At the DFT-r2SCAN level, an O atom (bonded to 1 In, 1 Ga and 1 Zn; to 1 In, 1 Ga and 2 Zn without the defect; 2.72 Å from the defect) at an O vacancy (charge 0; the missing O was bonded to 2 In and 1 Zn; nearest metals In at 1.6 Å, In at 1.7 Å, Zn at 2.2 Å, Ga at 3.2 Å and Zn at 3.3 Å) in amorphous InGaZnO4 of low density (5.24 g/cm³) (remark: not checked against measurements; a learned potential made the glass; with the core hole its sign may differ) shows an initial-state chemical shift of the O 1s binding energy from its mean in the defect-free film of -0.37 eV and an O 1s binding energy shift in the initial-state approximation, relative to the same atom without the defect of 0.08 eV.
According to HSE06 ΔSCF on r²SCAN+rVV10 geometries, a Sn atom (in C6H18N3Sn; bonded to 3 N, and to O of the surface) of the adsorbed product of the step O-H* + Sn(NMe2)4 → O-Sn(NMe2)3* + HNMe2 on α-cristobalite SiO2(101) with 4.9 Q³ silanols/nm² (0.61 nm⁻² coverage) (remark: not checked against measurements; the product may have lower forms) has a core-level Sn 3d5/2 binding-energy shift (relative to Sn bonded to 4 N in gaseous Sn(NMe2)4) of 1.36 eV.